First-principles data

DFT (PBEsol) gives NiAs-type ScTe (space group P63/mmc) a cell volume per atom of 24.5 A^3/atom.